Computed values

crystal  case  functional  remark  activation energy E_a with respect to the adsorbed reactant state [eV]  relative TS energy (separated reactants = 0) [eV]
bare β-Si3N4(10-10)  etch step *NH + HBr(g) → Br (on 1 Si) + *NH-H (HBr splitting its H-Br bond; once the site has reacted with 1 HBr), 1.32 nm² cell  HSE06-D3(BJ)//r2SCAN+rVV10  not checked against measurements; a barrierless path may exist  0.07  -0.47